First-principles data

PBE+D3(BJ) gives Al2SeS (space group P-6m2) (+2.4% biaxial strain in the (0001) plane) a static dielectric constant of 8.3.

r2SCAN meta-GGA predicts that Y2InN3 (space group P-3m1, #164) (5 GPa) has a static dielectric constant of 36.0.

DFT (PBEsol) predicts that antifluorite potassium selenide ((001)-plane biaxial strain: +1.5%) has a static dielectric constant of 6.3.

DFT (PBEsol) gives ScInGa2O6 (space group P3m1, #156) (6 GPa) a static dielectric constant of 19.1.